Calculations on monoclinic ScNbCl8 (P2, No. 3) with HSE06 hybrid DFT yield a calculated band gap of 2.6 eV.
Calculations on trigonal Sn4C9Si3 (P3m1, No. 156) (under biaxial strain of +2.4% in the (0001) plane) with DFT-LDA yield a density of states within about 0.4 eV of the Fermi energy of 0.155 states/eV per atom.
With PBE+D3(BJ), we obtain for HfTe2 (P-3m1) a density of states within about 0.2 eV of the Fermi energy of 0.301 states/eV per atom and an average electron speed at the Fermi level of 5.116 10⁵ m/s.
Calculations on trigonal ScGa2AlN4 (P3m1, No. 156) (under an applied pressure of 16 GPa) with GGA-PBE yield a lowest zone-center optical phonon frequency (negative if imaginary) of 85.30 cm⁻¹ and a mean high-frequency relative permittivity of 5.734.
With GGA-PBE, we obtain for w-boron nitride (P63mc, No. 186) a lowest zone-center optical phonon frequency (negative if imaginary) of 472.2 cm⁻¹ and a mean high-frequency relative permittivity of 4.614. Measurements on BN (zincblende, F-43m) find an electronic permittivity of 4.46 (300 K).
With LAK, we obtain for RbMg4ScAs4 (P2/m) a calculated band gap of 0.9 eV.
Calculations on trigonal AlInSb2 (P3m1, No. 156) with GGA-PBE (remark: doubtful: it includes the strain energy of another functional's geometry) yield an enthalpy of formation of 0.0 eV atom⁻¹.
Calculations on rhombohedral HfNb3N4 (R-3m, No. 166) with GGA-PBEsol yield an a of 3.114 Å, a cell parameter along the c axis of 30.55 Å, a density of 9.964 g/cm3 and a mean distance to the closest neighbouring atom of 2.197 Å.
With GGA-PBEsol, we obtain for TiWO5 (I4mm) an enthalpy of formation of -2.4 eV atom⁻¹.
With SevenNet-l3i5 (machine-learned potential), we obtain for monoclinic MgSe2O5 (magnesium diselenite) (C2/c, No. 15) (remark: without LO-TO splitting) an ω_max(Γ) of 832 cm⁻¹.
With GGA-PBEsol, we obtain for cubic Fe7Co (Im-3m, No. 229) an average volume per atom of 11 Å³/atom.
Calculations on trigonal In2BAs3 (P3m1, No. 156) (uniaxial strain ∥ [0001]: -1%) with GGA-PBEsol yield an average volume per atom of 23 Å³/atom.